Simulation summary

r2SCAN+rVV10 predicts that Cs2BeMn2Te4 (space group P42/nnm, tetragonal) has a magnetic moment of 0.0 μ_B/atom.
GGA-PBEsol gives RbBa2Nb3O10 (space group P1, triclinic) a magnetic moment of 0.0 μ_B/atom.
r²SCAN gives Hf3Fe2H8 (space group Cmmm, orthorhombic) a magnetic moment of 0.0 μ_B/atom.
r2SCAN+rVV10 predicts that CsVBr3 (space group Pm-3m, cubic) has a magnetic moment of 0.0 μ_B/atom.
r2SCAN+rVV10 gives KAsO2 (space group Pbcm, orthorhombic) a magnetic moment of 0.0 μ_B/atom.
r2SCAN+rVV10 predicts that BeGa2Se4 (space group I-4, tetragonal) has a magnetic moment of 0.0 μ_B/atom.
r2SCAN+U predicts that InCrF3 (space group I4/mcm, tetragonal) has a magnetic moment of 0.0 μ_B/atom.
r²SCAN gives AgTe2 (space group Pa-3, cubic) a magnetic moment of 0.0 μ_B/atom.